First-principles data

When Se substituting for B (3-fold site) in UFe2B6 (Immm) (1 in 18) is calculated with GGA-PBEsol, the a is 3.130 angstrom, the lattice parameter b is 6.152 angstrom, the lattice parameter c is 8.329 angstrom, the average distance from the dopant site to its 3 nearest neighbors is 2.055 angstrom and the relative change in volume per atom is 5.406 %.
When Hf5TiCuTe2 (Amm2) is calculated with r²SCAN, the mean separation ⟨d⟩ between titanium and its 11 closest neighbors is 3.103 angstrom.